| crystal | case | method | remark | result |
|---|---|---|---|---|
| Te-doped Si3Ge (P-4m2, 3.12% of Ge sites substituted, 3.8×10²⁰ cm⁻³) | ordered alloy, periodically repeated neutral dopants, lattice constants fixed at the undoped r2SCAN values, no SOC | TASK on r2SCAN geometries | not checked against measurements; the sampled k-points may miss some valleys | EF − EC (undoped host with the same number of electrons in jellium) 0.464 eV |
| hydroxylated α-Al2O3(0001), with 15.3 bridging OH per nm² | reaction O-H* + SiH3Me → O-SiH2Me* + H2 (first ligand exchange), 1.37 nm² cell | transition-state theory on RPBE//r2SCAN+rVV10 | r2SCAN+rVV10 missed its lab check on barriers; a higher saddle may lie on the way | log10 of the number of barrier crossings per second per free site from the gas at 1 Torr and 100 °C -23.1; log10 of the number of barrier crossings per second per free site from the gas at 1 Torr and 200 °C -18.0; log10 of the number of barrier crossings per second per free site from the gas at 1 Torr and 300 °C -14.7; log10 of the number of barrier crossings per second per free site from the gas at 1 Torr and 400 °C -12.4 |
| Cu(acac)2* → Cu(acac)* + acac* step on θ-phase CuAl2(001), Al-terminated, bearing 1.6 adsorbed CH3CH(CH2)CH3 per nm² | 1.83 nm² cell, acac: acetylacetonate | harmonic transition-state theory on r2SCAN+rVV10//rev-vdW-DF2 | the same calculation in rev-vdW-DF2 missed its lab check on clean surfaces' barriers; the surface itself rearranges; a bond is so stretched that an adsorbate may be little more than its pieces; the layer rearranges into a lower form than its reference; an adsorbed state may be short-lived; it may split as it lands; counts from the reactant's rearranged layer; may be too fast, as any rise to the separated fragments isn't counted | log10 of the forward rate constant in s⁻¹ at 200 °C 12.1; log10 of the forward rate constant in s⁻¹ at 300 °C 12.2; log10 of the forward rate constant in s⁻¹ at 400 °C 12.2 |
| a-In–Ga–Zn–O with cation ratio In:Ga:Zn = 3:2:1 | Ga atom (bonded to 4 O; 3.70 Å from the defect) at interstitial H (charge -1; as H on metal; nearest metals Zn at 1.7 Å, In at 1.8 Å, In at 2.6 Å, In at 3.3 Å and Ga at 3.7 Å) | DFT (r2SCAN) | such values missed their lab check; a learned potential made the glass; usually not the lowest form at this charge | ⁷¹Ga QCC (C_Q) 21.7 MHz; EFG tensor asymmetry 0.38 |